Crystal & Symmetry & Case & Functional & Remark & ⁹¹Zr Fermi contact term A$_{iso}$ [MHz] \\
\hline
baddeleyite (zirconia) & - & Va$_{\mathrm{O}}$–La$_{\mathrm{Zr}}$ complex, charge +2, spin 1/2, on the O site with 3 Zr at a mean 2.09 Å, about C1 symmetry, nucleus: Zr with 6 O at 1.98 to 2.15 Å, 2.15 Å from the atom with the most spin & HSE & the isotropic part is numerically unsure by about 3 MHz; the isotropic part lacks core polarization & 12.6 \\
ordered Hf$_{0.5}$Zr$_{0.5}$O$_{2}$ & No. 7 & Va$_{\mathrm{O}}$–Mg$_{\mathrm{Hf}}$ complex, polar orthorhombic phase, Hf and Zr in alternate (001) planes, charge -1, spin 1/2, on the O site with 2 Hf and 1 Zr at a mean 2.11 Å, about C1 symmetry, nucleus: Zr with 7 O at 2.04 to 2.28 Å, 3.54 Å from the atom with the most spin & HSE & the isotropic part is numerically unsure by about 3 MHz; the isotropic part lacks core polarization & -13.4 \\
zircon (ZrSiO$_{4}$) & - & Va$_{\mathrm{Si}}$–Va$_{\mathrm{O}}$ complex, charge -1, spin 1/2, about C1 symmetry, nucleus: Zr with 8 O at 1.92 to 2.38 Å, 4.51 Å from the atom with the most spin & r2SCAN on HSE06 geometries & this charge is never the stable one; the isotropic part is numerically unsure by about 3 MHz; the isotropic part lacks core polarization; in a test radical the isotropic part was over 25% off the all-electron value & -5.78 \\